Compound & Case & Method & Remark & ΔE_ads, reactive, from the gas phase (exothermic < 0) [eV] \\
\hline
GaMe3 adsorbed on W(110), with half a layer of O in threefold hollows (2×1) & coverage 0.88 per nm², reacted: split into GaC2H6 (on W) and CH3 (on W), 1 Ga-C bond opened & vdW-DF2 & not checked against measurements; other products may be lower & -0.87 \\
SiH2I2 adsorbed on bare Rh(111) & coverage 1.01 per nm², reacted: split into SiH (on Rh), H (on Rh) and 2 × I (on Rh), 1 Si-H and 2 I-Si bonds opened & r2SCAN+rVV10 & this method missed its lab check & -6.05 \\
AlMe3 adsorbed on bare α-MoO3(010) & coverage 0.77 per nm², reacted: its Al on 2 O, rearranged, and in the adsorbate 1 Al-C bond opened and 1 C-C bond formed & RPBE-D3//r2SCAN+rVV10 & not checked against measurements; electrons probably enter the slab's conduction band, so it's sensitive to the cell and method; counts from the monomer, though the vapour can be largely dimers; other products may be lower & -2.77 \\
atomic S adsorbed on Si(111), with one H on each top Si atom & coverage 0.87 per nm², reacted: SH (with H from the surface, on Si) & HSE06-D3//r2SCAN+rVV10 & not checked against measurements; other products may be lower & -3.89 \\
XeF₂ on an a-Al₂O₃ surface with an OH density of 7.2 nm⁻² & coverage 0.90 per nm², reacted: split into Xe (unbound) and 2 × F (on Al), 2 Xe-F bonds opened & r2SCAN+rVV10 & not checked against measurements; one small patch, and a learned potential made the glass; the surface is metastable, as it has a lower form; other products may be lower & -1.98 \\
BH₃ on the hydroxylated (001) facet of anatase-phase TiO₂ carrying 4.7 terminal OH groups per nm² & coverage 0.78 per nm², reacted: split into BH (on O) and H2 (unbound), 2 B-H bonds opened and 1 H-H bond formed & rev-vdW-DF2//r2SCAN+rVV10 & not checked against measurements; electrons probably enter the slab's conduction band, so it's sensitive to the cell and method; the real surface's reconstruction is left out; counts from the monomer, though the vapour can be largely dimers; other products may be lower & -1.48 \\
hexafluorobutadiene adsorbed on α-cristobalite SiO2(101) with 2.4 OSiMe3 and 2.4 OH per nm² & coverage 0.61 per nm², reacted: C5H3F6 (with CH3 from the surface, on Si) & r2SCAN+rVV10 & not checked against measurements; one of several forms of this termination; other products may be lower & -1.52 \\
butanal adsorbed on Si0.5Ge0.5(100)-(2×1), with one H on each dimer atom & coverage 0.82 per nm², reacted: C4H9O (with H from the surface, on Si) & ωB97M-V//r2SCAN+rVV10 & not checked against measurements; one random arrangement of the alloy; other products may be lower & -2.03 \\